Crystal  Space group  Case  Method  ⁷Li isotropic hyperfine coupling constant [MHz]  Anisotropic ⁷Li hyperfine constant b (A∥ = a + 2b) [MHz]  e²qQ/h for ⁷Li [MHz]  Site spin magnetisation (Voronoi-cell integration) [electrons]
wurtzite AlN  P63mc  Li on Al's site next to Y on Al's site, charge -1, spin 1/2, about Cs symmetry, nucleus: Li with 4 N at 1.95 to 2.18 Å, part of the defect, 2.18 Å from the atom with the most spin  r2SCAN on HSE06 geometries  -5.60  2.13  -0.31  0.011